First-principles data

Task: estimate the HSE06@PBE result for the (11-20) surface of HfSiC2 (R3m) (8.2 Å thick).
Answer: E_vac − E_VBM 4.18 eV

Task: estimate the PET-OMat-S (machine-learned potential) result for VTi5C6 (C2/m) (remark: without LO-TO splitting).
Answer: ω_max(Γ) 716 cm^-1

Task: estimate the GGA-PBE result for the (110) surface of niobium phosphide (NbP) (I41md) (4.7 Å thick).
Answer: γ_surf 1.99 J/m²

Task: estimate the rev-vdW-DF2 result for a sheet of BP (P-6m2) (4 layers).
Answer: calculated bandgap 0.68 eV
In the lab, bulk BP (phase not stated) shows a band gap of 2.1 eV (indirect, approximate).

Task: estimate the GGA-PBE result for Mg6S3Te2Se (P31m).
Answer: unit-cell parameter a 7.386 Å, lattice parameter c 6.896 Å, mass per unit volume 2.937 g/cc, mean nearest-neighbour distance 2.537 Å and shortest interatomic distance 2.462 Å

Q: What does PET-OMat-S (machine-learned potential) give for the (101) surface of Ni2B (I4/mcm) (4.9 Å film)?
A: The γ_surf is 2.25 J/m².

Task: estimate the GGA-PBE result for Mn3Ni6InGa2 (P-3m1).
Answer: lowest zone-center optical phonon frequency (negative if imaginary) 57.83 cm^-1

Task: estimate the GGA-PBEsol result for the (10-10) surface of wurtzite zinc selenide (P63mc) (7.0 Å thick).
Answer: calculated lowest direct bandgap 1.771 eV
In experiments on bulk ZnSe (wurtzite, P63mc), the band gap is 2.8 eV (300 K, direct).